When the (110) surface of Mg2MnGaN4 [Pmn21] (8.5 Å film) is calculated with MS1, the electron affinity χ is 2.81 eV.